CuCdGaS₃ in Cm, #8 was studied in r2SCAN, where its net moment equals 0.0 μB/atom.
Within r2SCAN, Hf₃GaC₂ in P6₃/mmc, #194 is found to have a net moment of 0.0 μB/atom.